{"compound": "CH₃OH(ads) → CH₂OH(ads) + H(ads) on Ir(111) at a CO precoverage of 7.8 nm⁻²", "system": "surface cell area 1.03 nm²", "method": "harmonic transition-state theory on optB88-vdW//rev-vdW-DF2", "remark": "the same calculation in rev-vdW-DF2 missed its lab check on clean surfaces' barriers; the layer rearranges into a higher form than its reference, and a lower one may exist", "log10 of the forward rate constant in s⁻¹ (200 °C)": 2.0, "log10 of the forward rate constant in s⁻¹ (300 °C)": 3.8, "log10 of the forward rate constant in s⁻¹ (400 °C)": 5.1, "log10 of the backward rate constant in s⁻¹ (300 °C, per site at unit coverages)": 4.8, "log10 of the reaction probability per collision from the gas (300 °C, if the layer doesn't block it)": -9.5}
{"compound": "the reaction CH3OH* → CH2OH* + H* on Rh(211) precovered with 1.7 hfac per nm²", "system": "1.78 nm² cell, hfac: hexafluoroacetylacetonate", "method": "harmonic transition-state theory on rev-vdW-DF2", "remark": "this method missed its lab check on clean surfaces' barriers; the layer has a lower arrangement that the search missed; the layer rearranges into a higher form than its reference, and a lower one may exist; the search may have missed a lower arrangement of the layer", "log10 of the forward rate constant in s⁻¹ (200 °C)": 7.7, "log10 of the forward rate constant in s⁻¹ (300 °C)": 8.4, "log10 of the forward rate constant in s⁻¹ (400 °C)": 8.9, "log10 of the backward rate constant in s⁻¹ (300 °C, per site at unit coverages)": 6.9}